DFT results

HSE06 hybrid DFT gives Sb incorporated on the La sublattice (Sb_La) in A-lanthanum(III) oxide (total spin moment of 0 μB in the +2 charge state and 1 μB in the +1 charge state, with a metastable structure in the +2 charge state) (remark: one charge is never the lowest (negative U); the host also self-traps holes; such barriers missed their lab check, and real ones can be far lower) a height of the crossing point above the initial-state minimum in the configuration coordinate diagram, hole capture at q = +1 of 0.10 eV and an Eb (Marcus), hole capture, q = +1 of 0.01 eV.
r2SCAN meta-GGA gives a Ga atom (neighbours O at 1.81, 1.87, 1.93, 2.03 and 2.05 Å; nearest metal Ga at 2.88 Å; 2.51 Å from the defect) at interstitial H (charge +1; as a hydroxyl; nearest metals Ga at 2.5 Å, Ga at 2.5 Å, Ga at 2.8 Å, Ga at 2.8 Å and In at 3.0 Å) in In-Ga-Zn oxide (amorphous, 1:4:1 metal atomic ratio) (remark: not checked against measurements; a learned potential made the glass; without the cell's charged background, about 0.2 eV higher per unit of positive charge; with the core hole its sign may differ) a Ga 1s binding energy shift in the initial-state approximation, relative to the Ga mean in the pristine film of -0.28 eV and an initial-state ΔBE(Ga 1s) vs. the same atom without the defect of 0.17 eV.
PBEsol ΔSCF on r2SCAN+rVV10 geometries gives an O atom (bonded to O, and to Ge of the surface; one of 2 alike) of intact adsorbed O3 on unpassivated germanium (100) in the p(2×2) tilted-dimer structure (surface coverage 0.78 nm⁻²) (remark: at best metastable, as a reacted form is lower; less sure, as electrons probably drifted into a level that the hole pulls down) an O 1s binding energy (referenced to the vacuum level of the adsorbate-free surface, calibrated to one measured line) of 536.12 eV.
HSE06 hybrid DFT predicts that Be incorporated on the Si sublattice adjacent to Mg incorporated on the Si sublattice (Be_Si–Mg_Si) in 4H-silicon carbide (charge-state-specific ground-state geometry) (remark: not checked against measurements) has a minimum principal component of the elastic dipole tensor for q = 0 (positive = expansive) of 0.4 eV, an intermediate eigenvalue of the elastic dipole tensor in charge state 0 (positive for lattice expansion) of 11.5 eV and a largest principal value of the elastic dipole tensor in charge state 0 (positive for lattice expansion) of 13.2 eV.
RPBE ΔSCF on r2SCAN+rVV10 geometries predicts that a surface Ti atom (bonded to 8 Si, and to N of the adsorbate; 0.1 Å above the adsorbate-free surface's top heavy atom; one of 2 alike) beside reacted TiCp(NMe2)3 (split into C6H18N3Ti (on Si and Ti) and C5H5 (on Ti)) on clean C54-TiSi2(001) slab (surface coverage 0.64 nm⁻²) (remark: its lab check passed, but had no case like this; the thin slab distorts; the surface is metastable, as it has a lower form; its calibration, in a metal, may not carry over; other products may be lower) has a Ti 2p3/2 binding energy (referenced to the Fermi level, calibrated to one measured line) of 454.07 eV.
rev-vdW-DF2 gives RuF5* dissociation to RuF4* + F* on the (100) face of Al-terminated RuAl carrying 2.8 CH3CH(CH2)CH3 per nm² (supercell area of 1.07 nm²) a Ru-F bond length in the transition state (breaking bond) of 2.73 Å, a rigid-slab imaginary frequency at the first-order saddle point, given as a positive number of 186 cm⁻¹, a net Bader charge of the adsorbate at the transition state of -3.29 e and a ZPE correction to the forward barrier of -0.04 eV.
r2SCAN+rVV10 predicts that GaN, layered hexagonal, buckling suppressed by constraint, cation-site dopants Ca (8.33%) and Hf (8.33%) (Ga40Ca4Hf4N48 SQS supercell, one configuration, coherent with wurtzite (0001) at +2% biaxial strain) has an effective coordination number of Ga of 3.3, a d_mean(Ga), bond length of 1.908 Å, an effective coordination number of Ca of 4.4, a d_mean(Ca), bond length of 2.229 Å, an effective coordination number of Hf of 4.4 and a d_mean(Hf), bond length of 2.070 Å.
B3LYP-D4/C-PCM gives the intermediate in the aqueous cleavage of the Sn-N bond of SnF3-NHSn(OH)3 (a cluster model of the oxidised surface of a nitride of Sn) by HF with H3O⁺ (3 further explicit waters, etchant at 1 mol/L, its parts already together, a path on which the metal first binds the new group; at this point: with the bond whole and a new group other than water on the metal) a Sn(central)–N(leaving) bond length of 2.175 Å, a length of the new Sn-O bond of 2.143 Å and an angle θ between the newly formed bond and the bond to the leaving group (LG) of 96 deg.